initially bare Si(100), with buckled dimers (p(2×2)), then modified (added Cl: 1.7 per nm²), recoil ejection of Cl from the surface, kick along the outward normal to the Cl atom, which has 1 Cl-Si bond to the surface and is outermost, 1.18 nm² cell at 0 K
functional: r²SCAN
remark: Bader's method divides the host's own bonds unreliably
pre-recoil average Bader net charge of the silicon atoms bonded to it: 0.75 e